First-principles data

formula, symmetry, case, functional, result
TiWGe, "P4/nmm, no. 129", -, mBEEF, heat of formation 0.01 eV per atom
TiTaCu, P4/nmm, at 3 GPa, PBEsol, cell volume per atom 14.9 Å³ per atom
MgZnSe2, P-4m2, 3 + 3 superlattice, PET-OMAD-S (machine-learned potential), cell volume per atom 24.2 Å³ per atom
H₂GaBr₅, "P1, no. 1", -, rev-vdW-DF2, computed band gap Eg 3.26 eV